Within ωB97M-V//ωB97X-D3(BJ), the gas-phase dissociative electron attachment e⁻ + Ru(dmae)2 → Ru(dmae) + dmae⁻ (dmae: 2-dimethylaminoethoxo) (remark: not checked against measurements; a ground state's spin is unsure) is found to have a reaction threshold energy from thermochemistry at 0 K of 3.40 eV.